A neutral O interstitial in Ga5AlN3Sb3 [Cm] (36-atom cell) was studied in HSE12 (remark: doubtful: the k-mesh, or the interpolation on it, may be too coarse), where its calculated maximum gap around the Fermi energy equals 1.023 eV and its calculated occupied-unoccupied gap equals 1.023 eV.